trigonal S4 Sn1 Zr1 [P-3m1, #164] was studied in DFT-LDA, where its calculated band gap equals 0.8 eV. orthorhombic C2 O6 Sn1 [C222, #21] was studied in MACE-MPA-0 (machine-learned potential) (remark: doubtful: it relaxed to a cell whose proportions differ from the given one's by over 8%), where its lowest optical phonon at the zone centre (negative if imaginary) equals -137.4 cm⁻¹. Within DFT (PBEsol), tetragonal Cu3 Fe1 [P4/mmm, #123] (-1.2% isotropic strain within the (001) plane) is found to have a volume of 11 Å³ per atom. Within r2SCAN meta-GGA, tetragonal Hf1 N2 V1 [P4/mmm, #123] (remark: not the ground state; doubtful) is found to have a volume of 11 Å³ per atom. Within DFT (PBE), BiAlO3 [R-3c] is found to have a formation energy of -2.0 eV per atom. triclinic ordered InSe0.25S0.75 [P1, #1] (-1.5% isotropic strain within the (001) plane) was studied in r2SCAN+D3(BJ), where its longest distance from Se to its first shell of neighbours equals 2.684 Å and its strain normal to the (001) plane equals 0.597 %. tetragonal C5 Si4 Zr1 [I-4, #82] was studied in DFT (PBEsol), where its hole mass (harmonic mean over directions) equals 1.288 m_e, its shear modulus (Hill average) equals 98.52 GPa, its Young's modulus (Hill average) equals 253.9 GPa, its elastic constant C11 equals 306.5 GPa and its elastic constant C12 equals 134.6 GPa. Co3PtNi3 [R3m] (-1% uniaxial strain along [0001]) was studied in PET-OMat-S (machine-learned potential), where its energy relative to the unstrained cell equals 1.159 meV/atom and its uniaxial stress, positive in tension equals -3.208 GPa. GaSbSe3 [R3m] (at 8 GPa) was studied in optB88-vdW, where its density of states within about 0.2 eV of the Fermi level equals 0.506 states/eV per atom. trigonal Al6 As5 Sb1 [P3m1, #156] (-0.5% isotropic strain within the (0001) plane) was studied in DFT (PBE), where its calculated smallest direct gap equals 0.656 eV. rock-salt SrSe [Fm-3m, #225] was studied in r2SCAN meta-GGA, where its shear modulus (Hill average) equals 29.95 GPa, its Young's modulus (Hill average) equals 73.49 GPa, its elastic constant C11 equals 103.7 GPa, its elastic constant C12 equals 15.44 GPa and its elastic constant C44 equals 23.00 GPa. Within PBE+D3(BJ), γ-InSe [R3m, #160] is found to have a volume of 29 Å³ per atom.